Simulation summary

When GeSi4C4Sn (space group Imm2, no. 44) (+1.5% (001) biaxial strain) is calculated with PBEsol (remark: doubtful: the k-mesh, or the interpolation on it, may be too coarse), the density of states within about 0.2 eV of the Fermi level is 0.137 states/eV per atom.

We ran WC on Ni2Au3Al3 (space group P4mm) and found that its density of states within about 0.2 eV of the Fermi level is 0.382 states/eV per atom.

We ran PBE on Pt2CoPdGe2Si2 (space group Pm) and found that its density of states within about 0.2 eV of the Fermi level is 0.294 states/eV per atom.

When rock-salt LaSb (space group Fm-3m) (at 0.5 GPa) is calculated with AM05, the density of states within about 0.2 eV of the Fermi level is 0.159 states/eV per atom and the mean Fermi velocity is 5.110 10⁵ m/s.